First-principles data

We ran DFT (r2SCAN) on V_O in a TiN(001)/m-ZrO2(010)/TiN(001) stack (7.2 Å from the electrode's outer plane at interface 1, in the monoclinic ZrO2, at a site bonded to 3 Zr, 9.2×10¹³ per cm²) (remark: one site in one model; includes a wider rearrangement of the stack; not checked against measurements) and found that its scavenging energy to move this site's O into the electrode (negative if favourable) (on an inner site of the electrode's N in its middle plane, which is pushed towards the interface or into it) is 7.54 eV.